## Cd2Zn3S5 (C2, monoclinic)
r2SCAN+rVV10 results
net moment: 0.00 μB per atom